First-principles data

When the (001) surface of TaPd (P4/nmm) is calculated with DFT (r2SCAN), the surface formation energy is 1.9 J/m^2. When Cd8PtTe32Zn23 (P-42m) (no spin) is calculated with r2SCAN+rVV10, the density ρ is 5.86 g/cm^3, the cohesive energy of the solid is 2.60 eV per atom and the DOS at E_F is 0.255 per eV per atom. We ran r2SCAN+rVV10 on the (110) surface plane of Fe2GaIr (F-43m) and found that its surface formation energy is 2.3 J/m^2. When V3GeC (Cmcm) is calculated with DFT-PBEsol, the K_0 is 214 GPa.